{"compound": "InTiSbO6", "space_group": "#163", "system": "holes", "method": "r2SCAN + spin-orbit coupling", "remark": "The holes are so heavy that they may hop rather than move in bands, which the calculation assumes", "Seebeck coefficient at 300 K (doping 1e+18 per cm³) [μV/K]": 824, "Seebeck coefficient at 300 K (doping 1e+19 per cm³) [μV/K]": 626, "Seebeck coefficient at 300 K (doping 1e+20 per cm³) [μV/K]": 427, "Seebeck coefficient at 300 K (doping 1e+21 per cm³) [μV/K]": 230}
{"compound": "Zn3WN4", "space_group": "#31", "system": "holes", "method": "r2SCAN + spin-orbit coupling", "Seebeck coefficient at 300 K (doping 1e+18 per cm³) [μV/K]": 543, "Seebeck coefficient at 300 K (doping 1e+19 per cm³) [μV/K]": 346, "Seebeck coefficient at 300 K (doping 1e+20 per cm³) [μV/K]": 167, "Seebeck coefficient at 300 K (doping 1e+21 per cm³) [μV/K]": 80}
{"compound": "Ag3ZrF7", "space_group": "Cm", "system": "holes", "method": "r2SCAN + spin-orbit coupling", "remark": "The holes are so heavy that they may hop rather than move in bands, which the calculation assumes", "Seebeck coefficient at 300 K (doping 1e+18 per cm³) [μV/K]": 798, "Seebeck coefficient at 300 K (doping 1e+19 per cm³) [μV/K]": 600, "Seebeck coefficient at 300 K (doping 1e+20 per cm³) [μV/K]": 402, "Seebeck coefficient at 300 K (doping 1e+21 per cm³) [μV/K]": 204}
{"compound": "HfFeIrAl", "space_group": "F-43m", "system": "electrons", "method": "r2SCAN + spin-orbit coupling", "remark": "The undoped crystal's own electrons and holes change the coefficient by 10 μV/K or more up to 10¹⁹ per cm³ at 600 K and up to 10²⁰ at 900 K, and the second set's often at heavier doping and lower temperature too. Those values, of which some even have their sign reversed, hang on the gap, and on giving electrons and holes the same relaxation time. HSE06 gives these bands a gap of 1.40 eV", "Seebeck coefficient at 300 K (doping 1e+18 per cm³) [μV/K]": -674, "Seebeck coefficient at 300 K (doping 1e+19 per cm³) [μV/K]": -477, "Seebeck coefficient at 300 K (doping 1e+20 per cm³) [μV/K]": -281, "Seebeck coefficient at 300 K (doping 1e+21 per cm³) [μV/K]": -103}
{"compound": "RbTlO2", "space_group": "#166", "system": "holes", "method": "HSE06 + spin-orbit coupling", "Seebeck coefficient at 300 K (doping 1e+18 per cm³) [μV/K]": 756, "Seebeck coefficient at 300 K (doping 1e+19 per cm³) [μV/K]": 558, "Seebeck coefficient at 300 K (doping 1e+20 per cm³) [μV/K]": 362, "Seebeck coefficient at 300 K (doping 1e+21 per cm³) [μV/K]": 182}
{"compound": "CaGaAlSe4", "space_group": "#125", "system": "mobile electrons", "method": "HSE06 + spin-orbit coupling", "Seebeck coefficient at 300 K (doping 1e+18 per cm³) [μV/K]": -448, "Seebeck coefficient at 300 K (doping 1e+19 per cm³) [μV/K]": -262, "Seebeck coefficient at 300 K (doping 1e+20 per cm³) [μV/K]": -113, "Seebeck coefficient at 300 K (doping 1e+21 per cm³) [μV/K]": -48}
{"compound": "La3SbS6", "space_group": "Cmc21", "system": "holes", "method": "HSE06 + spin-orbit coupling", "Seebeck coefficient at 300 K (doping 1e+18 per cm³) [μV/K]": 677, "Seebeck coefficient at 300 K (doping 1e+19 per cm³) [μV/K]": 479, "Seebeck coefficient at 300 K (doping 1e+20 per cm³) [μV/K]": 281, "Seebeck coefficient at 300 K (doping 1e+21 per cm³) [μV/K]": 84}
{"compound": "rock-salt LaAs", "space_group": "Fm-3m", "system": "holes", "method": "HSE06 + spin-orbit coupling", "Seebeck coefficient at 300 K (doping 1e+18 per cm³) [μV/K]": -34, "Seebeck coefficient at 300 K (doping 1e+19 per cm³) [μV/K]": -27, "Seebeck coefficient at 300 K (doping 1e+20 per cm³) [μV/K]": 43, "Seebeck coefficient at 300 K (doping 1e+21 per cm³) [μV/K]": 45}